When tetragonal BiIn$_2$CuSe$_2$ [I$\bar{4}$m2] is calculated with r2SCAN+SOC, the V/N is 28.9 Å³/atom.